Formula, Case, Functional, Remark, Common logarithm of k_des in s⁻¹ for the molecularly adsorbed species leaving intact at 150 °C
OH-terminated amorphous SiO₂ (4.1 OH nm⁻²), "bis(2,4-dimethylpentadienyl)ruthenium adsorbed on a full inhibitor layer of bis(dimethylamino)dimethylsilane (bound by SiMe2(NMe2)2 + H* → SiC4H12N* + C2H7N; 2.1 per nm²), less one molecule per cell,, 1.45 nm² surface unit cell", transition-state theory on rev-vdW-DF2//r2SCAN+rVV10, not checked against measurements; one patch of a glass that a learned potential made; the reference layer relaxed to a lower form; the slab has a lower form; with estimated vibrations, 11.8